Computed values

[DFT (LDA)] Zr3CoNi2Al3 (P-62m), (10-10) surface, 17.6 Å film: DOS near E_F (about ±0.2 eV) = 0.827 states/eV per atom